DFT results

Compound & Symmetry & Functional & Volume [Å³/atom] \\
\hline
monoclinic BiLaNa$_{2}$S$_{4}$ & No. 10 & DFT-HSE06 & 25 \\